monoclinic ordered Hg$_{0.25}$Zn$_{0.75}$Te (#8) | Stillinger-Weber (force field) | shear modulus (Hill average) 19.81 GPa | Young's modulus (Hill average) 52.81 GPa | Poisson's ratio (Hill average) 0.333 | longitudinal speed of sound in a polycrystal 3.527 km/s | transverse speed of sound in a polycrystal 1.765 km/s | elastic Debye temperature 190.6 K
monoclinic PdCoSi$_{2}$ (#11) | PET-OMat-S (machine-learned potential) | shear modulus (Hill average) 67.79 GPa | Young's modulus (Hill average) 179.2 GPa
CaTa2O6 (P42/mnm) | SevenNet-0 (machine-learned potential) | shear modulus (Hill average) 70.32 GPa | Young's modulus (Hill average) 185.6 GPa | elastic constant C11 226.1 GPa | elastic constant C12 149.9 GPa | elastic constant C13 115.1 GPa | elastic constant C33 344.0 GPa
MgZnGe2O6 (R3) | MACE-MPA-0 (machine-learned potential) | shear modulus (Hill average) 72.76 GPa | Young's modulus (Hill average) 189.4 GPa | elastic constant C11 324.2 GPa | elastic constant C12 133.7 GPa | elastic constant C13 74.68 GPa | elastic constant C33 246.7 GPa